Calculated properties

DFT-LDA gives Sb<sub>Si</sub> (site 2 of 2) in V<sub>6</sub>Ni<sub>16</sub>Si<sub>7</sub> (vanadium nickel silicide) (Fm-3m) (1 in 7) (remark: doubtful: it includes the strain energy of another functional's geometry) a substitution energy of 3.43 eV.
GGA-PBE predicts that the (10-11) epsilon-elemental iron surface (9.3 Å film) (remark: doubtful) has a specific surface energy of 3.29 J/m^2. Experiment gives Fe (phase not stated) a mean surface energy of 1.95 J/m² (crystal-vapor).
DFT-LDA predicts that an isolated sheet of SnBaPCl (R3m) (1 layer) (remark: doubtful) has an ionization potential of 5.06 eV.
r²SCAN gives Ti<sub>Ta</sub> (site 2 of 2) in Ta<sub>4</sub>NbC<sub>5</sub> (tantalum niobium carbide) (C2/m) (1 in 12) a substitution energy of -1.03 eV.
GGA-PBEsol gives SrHfNi2Bi2 (R3m) a cell length a of 4.430 Å and a lattice constant c of 23.94 Å.
PBE+D3(BJ) gives a neutral Si vacancy in willemite-II Si3N4 (I-43d) (28-atom cell) a net magnetic moment of the simulation cell (spin only) of 4 Bohr magnetons and a maximum site-projected spin moment of 0.439 Bohr magnetons.
r²SCAN gives the (11-20) surface of Sc2O3 (P-3m1) (10.1 Å film) an EA of 1.53 eV.
r²SCAN predicts that neutral V<sub>In</sub> in Ca<sub>4</sub>In<sub>2</sub>N (calcium indium nitride) (I4<sub>1</sub>/amd) (28-atom cell) has an electronic density of states near the Fermi level (within about 0.4 eV) of 0.336 states/eV per atom.